formula & symmetry & case & theory & remark & result & observed \\
\hline
Sr$_2$HfSe$_4$ & I4/mmm, No. 139 & - & HSE12 & - & calculated band gap 1.11 eV & - \\
K$_2$HgSnSe$_4$ & I$\bar{4}$2m, No. 121 & - & DFT-HSE06 & - & calculated smallest direct gap 2.447 eV & - \\
MgGe$_2$S$_2$Se & Immm, No. 71 & - & r2SCAN0 & - & calculated band gap 1.79 eV & - \\
AuAlS2 & Pccm & - & DFT (LDA) & doubtful: it relaxed to a cell whose proportions differ from the given one's by over 8% & lowest optical phonon at the zone centre (negative if imaginary) 44.38 cm⁻¹ & - \\
MnPbSeTe & Pmn2$_1$, No. 31 & - & r2SCAN+rVV10 & not the ground state & largest spin moment on one atom 4.481 μB & - \\
sulphur & Cmcm, No. 63 & pressurized to 6 GPa & HSE06+D3 & - & calculated band gap 1.23 eV & S (Fddd) at ambient pressure: band gap 2.5 eV \\
Ag$_6$AsPS$_8$ & Pm, No. 6 & [100] axis strained by -2.4%, remaining dimensions unchanged & DFT-r2SCAN & - & energy relative to the unstrained cell 1.838 meV/atom; uniaxial stress, positive in tension -1.043 GPa & - \\
Ba$_3$Be$_3$AsP$_2$H$_3$ & R3, No. 146 & - & DFT (LDA) & - & volume 16.7 Å³ per atom & - \\
molybdenum diarsenide & C2/m, No. 12 & pressurized to 10 GPa & DFT-r2SCAN & - & density of states within about 0.2 eV of the Fermi level 0.280 states/eV per atom; shear modulus (Hill average) 111.7 GPa; Young's modulus (Hill average) 281.6 GPa; Poisson's ratio (Hill average) 0.261; longitudinal speed of sound in a polycrystal 6.373 km/s; transverse speed of sound in a polycrystal 3.625 km/s & - \\
HfAuAl & P$\bar{6}$2m, No. 189 & - & PET-OMat-S (machine-learned potential) & - & bulk modulus 132 GPa & - \\
KRhF$_6$ & R$\bar{3}$, No. 148 & pressurized to 10 GPa & DFT-HSE06 & - & largest spin moment on one atom 1.171 μB & - \\
iron palladium & I4$_1$/amd, No. 141 & - & r2SCAN+SOC & - & density of states within about 0.2 eV of the Fermi level 0.913 states/eV per atom; largest spin moment on one atom 3.230 μB; largest orbital moment on one atom, in size 0.048 μB & FePd (CuAuI type, P4/mmm): ordered moment 2.85 μB (for Fe) \\
K2CdBr2Cl2 & C2/m & -0.75% biaxial strain in the (001) plane & DFT-r2SCAN & without LO-TO splitting & highest zone-center phonon 232 cm⁻¹ & - \\
TaWMo$_3$ & I4mm, No. 107 & - & SevenNet-0 (machine-learned potential) & - & shear modulus (Hill average) 23.78 GPa; Young's modulus (Hill average) 69.02 GPa; elastic constant C11 298.0 GPa; elastic constant C12 221.9 GPa; elastic constant C13 207.6 GPa; elastic constant C33 264.6 GPa & - \\
Al4NAs3 & Amm2 & - & HSEsol & without LO-TO splitting & highest zone-center phonon 570 cm⁻¹ & - \\
TiCoAl & I4mm, No. 107 & -1.5% strain applied along the [001] axis & DFT (LDA) & - & density of states within about 0.2 eV of the Fermi level 0.905 states/eV per atom; mean Fermi velocity 2.339 10⁵ m/s; energy relative to the unstrained cell 1.170 meV/atom; uniaxial stress, positive in tension -1.606 GPa & - \\
CsY$_2$TlSe$_4$ & P$\bar{6}$m2, No. 187 & - & DFT-PBEsol & - & bulk modulus 41 GPa & - \\
HfZnGa$_2$ & P4/mmm, No. 123 & - & DFT-HSE06 & without LO-TO splitting & highest zone-center phonon 213 cm⁻¹ & - \\
Au$_4$CuSi & Cmmm, No. 65 & constrained to the Au$_4$CuGa lattice & SCAN+rVV10 & - & density of states within about 0.2 eV of the Fermi level 0.307 states/eV per atom & - \\
MgAl$_4$As$_4$Se & R3m, No. 160 & - & PET-OMat-S (machine-learned potential) & - & volume 24.2 Å³ per atom & - \\
IrRhZnGa & F-43m & +3% biaxial strain in the (110) plane, other dimensions held & DFT-r2SCAN & without LO-TO splitting & highest zone-center phonon 202 cm⁻¹ & - \\
BaSrO$_4$ & Cmmm, No. 65 & - & PBEsol+D3 & - & lowest optical phonon at the zone centre (negative if imaginary) -122.4 cm⁻¹ & - \\
SrAg$_2$GaSi & C2, No. 5 & - & r2SCAN+D3(BJ)-ATM & - & volume 21.0 Å³ per atom & - \\
MgHgSeTe & P3m1, No. 156 & - & DFT-r2SCAN & without LO-TO splitting & highest zone-center phonon 285 cm⁻¹ & - \\